Calculated properties

## ordered Mg₀.₂₅Cd₀.₇₅Te (P4̄3m)
r²SCAN+rVV10 results
calculated E_gap: 1.63 eV

## O₆ReU (P2₁/c)
r²SCAN+rVV10 results
average volume per atom: 15.7 Å³/atom